1. a-InGaZnO4 (low density, 5.53 g/cc), random atom, pristine structure: HSE06 ΔSCF on r2SCAN geometries (remark: not checked against measurements; a learned potential made the glass) average Zn 2p binding energy shift of the 13 Zn atoms coordinated by 4 O, with respect to the Zn average in the defect-free film 0.01 eV, average Zn 2p binding energy shift of the 3 Zn atoms coordinated by 5 O, with respect to the Zn average in the defect-free film -0.01 eV
2. zincite (zinc monoxide), Au incorporated on the Zn sublattice, charge +1, atom: Zn with 3 O at 1.90 Å, 5.4 Å from the defect: r2SCAN ΔSCF (remark: such values missed their lab check, which had only other elements) Zn 2p BE shift vs. pristine crystal 1.18 eV, initial-state component of the zinc 2p XPS chemical shift, referenced to the defect-free host 1.34 eV, core-hole screening component of the zinc 2p XPS chemical shift vs. the defect-free crystal -0.16 eV
3. amorphous In-Ga-Zn oxide (In:Ga:Zn = 1:3:6), Zn atom (with a share of the trapped electrons; neighbours O at 1.99, 2.00 and 2.07 Å; nearest metal Zn at 2.50 Å; 1.88 Å from the defect) at an O vacancy (charge 0; the missing O was bonded to 1 Ga and 3 Zn; nearest metals Zn at 1.5 Å, Zn at 1.6 Å, Zn at 1.9 Å, Ga at 2.6 Å and Zn at 3.1 Å): HSE06 ΔSCF on r2SCAN geometries (remark: not checked against measurements; a learned potential made the glass; includes a lasting rearrangement of the glass) zinc 2p core-level binding energy minus its mean value in the film without defects -0.21 eV